Q: What does r2SCAN+rVV10 give for Gd$_2$PoS$_2$ in P$\bar{3}$m1, #164?
A: The hole mass (in the ab plane) is 0.75 m_e and the hole mass (along c) is 1.3 m_e.

Q: What does r2SCAN+U give for TlFe$_3$F$_9$ in Amm2, #38?
A: The calculated band gap is 0.62 eV.

Q: What does r2SCAN meta-GGA give for Ni$_2$Rh$_4$Sn$_2$B in I4/mmm, #139?
A: The mean Bader basin volume (Ni) is 11.4 Å³, the mean Bader basin volume (Rh) is 15.8 Å³, the mean Bader basin volume (Sn) is 15.2 Å³ and the mean Bader basin volume (B) is 6.0 Å³.

Task: estimate the r2SCAN meta-GGA result for CaPtF6 in R-3.
Answer: hole mass (in the ab plane) 12 m_e and hole mass (along c) 7.5 m_e